Calculated properties

Q: What does DFT-PBEsol give for Co₄Ni₃Pt (P2/m, monoclinic)?
A: The average volume per atom is 11 Å³ per atom.

Task: estimate the DFT (LDA) result for Zr₄SiC₅ (R3m, rhombohedral).
Answer: electronic DOS in a window of about ±0.2 eV centered on the Fermi energy 0.552 states/eV per atom

Q: What does DFT-PBEsol give for Ti₅Co₂ (C2/c, monoclinic)?
A: The bulk modulus B0 is 113 GPa.

Task: estimate the PBEsol+SOC result for HfPo (P6₃/mmc, hexagonal).
Answer: ΔEf -0.1 eV per atom

Q: What does DFT-HSE06 give for ordered cubic perovskite Pb₂InNbO₆?
A: The average electron effective mass is 0.29 mₑ.

Task: estimate the MACE-MPA-0 (machine-learned potential) result for ZnGaAlS₄ (I4̄, tetragonal) (-2.4% biaxial strain in the (001) plane).
Answer: average volume per atom 21 Å³ per atom

Q: What does DFT-HSE06 give for ordered BaGeAs₀.₅P₁.₅ (C2, monoclinic) (+0.8% uniaxial strain along [001])?
A: The lattice parameter a is 10.79 Å, the b-axis lattice constant is 7.198 Å, the lattice parameter c is 7.332 Å, the D_calc is 4.603 g/cm^3, the nearest-neighbor distance averaged over all atoms is 2.562 Å and the min. P–1NN distance is 2.326 Å.

Q: What does PBE0 give for KAuSe2O8 (P-1) (on the lattice of KAuS2O8)?
A: The calculated smallest direct gap is 4.616 eV and the 50th-percentile optical transition energy is 10.21 eV.

Q: What does MACE-MPA-0 (machine-learned potential) give for Nb₄W₂CoAg (R3̄m, rhombohedral)?
A: The bulk modulus B0 is 185 GPa.

Q: What does rVV10 give for CS₂ (Cmce, orthorhombic) (at 4 GPa)?
A: The GH is 9.28 GPa, the isotropic Young's modulus in the Voigt–Reuss–Hill (VRH) scheme is 25.25 GPa and the VRH Poisson's ratio is 0.360.

Q: What does SCAN give for LiTaO2 (P3m1) (P3m1 order with 25% unlike pairs) (remark: doubtful: it includes the strain energy of another functional's geometry)?
A: The E − E(P63/mmc ordering) is 585.9 meV/atom.

Q: What does DFT-PBEsol give for Ce₃Pt₄Ge₂Si₂ (Immm, orthorhombic) (at 1.5 GPa)?
A: The average volume per atom is 19 Å³ per atom.